Computed values

crystal, case, functional, remark, (-1/-2) charge transition level above the VBM of 4H-SiC [eV]
Si vacancy near the nitrided SiO2/4H-SiC interfaces on both polar faces, "0.6 Å into the 4H-SiC from interface 1, the Si face, (0001), of 4H-SiC against nitrided SiO2, at a site bonded to 3 C + 1 N", HISS, one site in one model; a metastable level in HSE06; a broken-symmetry spin state; the same calculation in HSE06 missed its lab check, 2.61